First-principles data

With PBE0-D3(BJ), we obtain for gaseous Cu(nacnac)(NMe3) (nacnac: N,N'-dimethyl-2,4-pentanediiminato) a shortest Cu-N distance, centre to ligand of 1.914 Å, a longest center-to-ligand Cu-N distance of 2.047 Å, an IAO partial charge of the central Cu atom of 0.64 e and a q_Bader(Cu), central atom of 0.58 e.

With ωB97X-D3(BJ), we obtain for gaseous Cu(nacnac)(NH3)⁺ (doublet, cation of: ammine(N,N'-dimethyl-2,4-pentanediiminato)copper) a minimum Cu–N distance between central atom and ligand of 2.005 Å, a max. central atom-ligand distance d(Cu-N) of 2.010 Å, a smallest N–Cu–N bond angle of 98 deg and a largest ∠N–Cu–N of 132 deg.

With PBE0-D3(BJ), we obtain for gaseous Cu(guan)2 (guan: N,N'-diisopropyl-2-dimethylamidoguanidinato) a shortest Cu-N distance, centre to ligand of 1.990 Å, a longest center-to-ligand Cu-N distance of 2.007 Å, an IAO partial charge of the central Cu atom of 1.14 e and a q_Bader(Cu), central atom of 1.05 e.

Calculations on gaseous Cu(nacnac)(NH3)⁻ (doublet, in loosely held pieces, anion of: ammine(N,N'-dimethyl-2,4-pentanediiminato)copper) with ωB97X-D3(BJ) (remark: the ion is at best metastable) yield a minimum interatomic separation between Cu and N of 1.990 Å.